Calculated properties

| crystal | system | method | remark | log10 of the surface reaction rate constant relative to the adsorbed state, k in s⁻¹, T = 250 °C |
|---|---|---|---|---|
| a-TiO2 with an OH site density of 4.1 sites/nm² | reaction Mo(MeCp)(CO)2(NO) → Mo(CO)2(NO)* + MeCp* (Mo(MeCp)(CO)2(NO) = dicarbonyl(methylcyclopentadienyl)(nitrosyl)molybdenum), 1.46 nm² supercell, gas pressure 10 Pa | transition-state theory on optB88-vdW//r²SCAN+rVV10 | r2SCAN+rVV10 missed its lab check on sticking probabilities; a lower path may exist; one patch of a glass that a learned potential made; the saddle may be that of another motion; with estimated vibrations | -4.2 |
| a-Al2O3 with an OH site density of 7.2 sites/nm² | reaction BuNH2 → C4H10N* + H* (by N-H scission; BuNH2 = butylamine), 1.11 nm² supercell, gas pressure 10 Pa | transition-state theory on ωB97M-V//r²SCAN+rVV10 | r2SCAN+rVV10 missed its lab check on sticking probabilities; one patch of a glass that a learned potential made; the slab has a lower form; with estimated vibrations | -0.3 |
| a-Si3N4 with 4.3 NH2/nm² and 4.3 NH/nm² | reaction NH2* + BuNH2 → C4H10N* + NH3 (BuNH2 = butylamine), 1.16 nm² supercell, gas pressure 10 Pa | transition-state theory on ωB97M-V//r²SCAN+rVV10 | r2SCAN+rVV10 missed its lab check on sticking probabilities; a higher saddle may lie on the way; its edge-sharing tetrahedra may be unusually reactive; one patch of a glass that a learned potential made; the slab has a lower form; with estimated vibrations | -4.8 |
| amorphous SiO2 with 4.1 OH per nm² | reaction O-[C3H9Si]* + Mo(NtBu)2(NMe2)2 → O-Mo(NtBu)2(NMe2)* + [C3H9Si]NMe2 (Mo(NtBu)2(NMe2)2 = bis(tert-butylimido)bis(dimethylamido)molybdenum) at a full inhibitor layer of (dimethylamino)trimethylsilane (bound by SiMe3(NMe2) + H* → SiC3H9* + C2H7N; 2.8 per nm²), 1.45 nm² cell, gas at 10 Pa | transition-state theory on ωB97M-V//r²SCAN+rVV10 | not checked against measurements; from a constrained structure, not a true saddle; one patch of a glass that a learned potential made; the slab has a lower form; with estimated vibrations | -15.4 |